First-principles data

| Formula | Space group | Case | Theory | Remark | Calculated E<sub>g</sub> [eV] | observed |
|---|---|---|---|---|---|---|
| AgRbSe | P4/nmm, No. 129 | - | r2SCAN | - | 0.93 | - |
| CsI<sub>6</sub>Nb | R-3m, No. 166 | - | PBEsol | - | 0.41 | - |
| BaNiSn<sub>3</sub> | I4mm, No. 107 | -2% biaxial strain in the (001) plane | vdW-DF-cx | - | 0.00 | - |
| ordered AgIn<sub>0.5</sub>Ga<sub>0.5</sub> | P4/mmm, No. 123 | on the lattice of Mg2InGa | SG4 | - | 0.00 | - |
| Cu<sub>3</sub>LaO<sub>6</sub>Y<sub>2</sub> | C2/m, No. 12 | - | DD-r2SCANH | - | 4.45 | - |
| O<sub>5</sub>SW<sub>2</sub> | P4mm, No. 99 | +1.5% biaxial strain in the (110) plane, other dimensions held | PBE0 | - | 2.36 | - |
| N<sub>2</sub>PSTi<sub>4</sub> | P-6m2, No. 187 | - | HSE06 | - | 0.00 | - |
| InN | F-43m | +2% uniaxial strain along [110], other dimensions held | HSE06 | - | 0.38 | unstrained InN (zincblende, F-43m): band gap = 0.61 eV (direct) |
| HfTa2W3 | Cmm2 | on the lattice of TiTa2W3 | PBEsol | - | 0.00 | - |
| TaNb2Mo5 | I4/mmm | -0.5% biaxial strain in the (001) plane | HSE06 | - | 0.00 | - |
| LaZnSi | P4/nmm | - | WC | - | 0.00 | - |
| BGa<sub>2</sub>P<sub>3</sub> | P3m1, No. 156 | -2.25% biaxial strain in the (0001) plane | HSE06 | - | 1.32 | - |
| antiperovskite InEr3C | - | - | r2SCAN | not the ground state | 0.00 | - |
| Pd3Cu | P63/mmc | - | PBEsol | - | 0.00 | - |
| D03 AlFe<sub>3</sub> | - | +2.4% biaxial strain in the (111) plane | HSE06 | - | 0.00 | unstrained AlFe3 (Fm-3m): band gap = 0 eV (metallic, no gap) |
| ordered Ge<sub>0.625</sub>Si<sub>0.375</sub> | Cm, No. 8 | +2% biaxial strain in the (010) plane, other dimensions held | r2SCAN | - | 0.58 | - |